Calculated properties

At the HSE03 level, YMo₂W₂Cu₃O₁₂ (space group #12) (remark: doubtful: it includes the strain energy of another functional's geometry) shows an energy of mixing from YW4Cu3O12 and YMo4Cu3O12 in the Im-3 structure of -88.71 meV/atom.